Calculated properties

PET-MAD-S 1.6 (machine-learned potential) run on monoclinic TiNbSi4 (P21/m) (remark: without LO-TO splitting) finished: highest Γ-point phonon frequency = 455 cm-1
LDA run on orthorhombic TlGaPAs (Pmm2) (remark: without LO-TO splitting) finished: highest Γ-point phonon frequency = 330 cm-1
EAM (force field) run on rhombohedral AlCu (R-3m), +1.2% axial strain in the [0001] direction (remark: without LO-TO splitting) finished: highest Γ-point phonon frequency = 301 cm-1
PET-OMAD-S (machine-learned potential) run on tetragonal PtH4 (I41md), under biaxial strain of +2% in the (001) plane (remark: without LO-TO splitting) finished: highest Γ-point phonon frequency = 2240 cm-1
PBEsol run on Al3P2N (Cmc21) (remark: without LO-TO splitting) finished: highest Γ-point phonon frequency = 628 cm-1
SevenNet-0 (machine-learned potential) run on orthorhombic MnCu2 (Pnma) (remark: doubtful: it relaxed to a cell whose proportions differ from the given one's by over 8%; without LO-TO splitting) finished: highest Γ-point phonon frequency = 238 cm-1
PET-MAD-S 1.6 (machine-learned potential) run on rhombohedral Mo2Nb3N5 (R-3m) (remark: without LO-TO splitting) finished: highest Γ-point phonon frequency = 539 cm-1
PBEsol run on tetragonal ordered Al0.5Ga0.5N (P4/mmm), -0.5% axial strain in the [110] direction (remark: without LO-TO splitting) finished: highest Γ-point phonon frequency = 640 cm-1